{"formula": "rhombohedral Pb4SiGe3", "sg": "R3m", "xc": "DFT (r2SCAN)", "remark": "without LO-TO splitting", "ω_max(Γ) [cm^-1]": 377}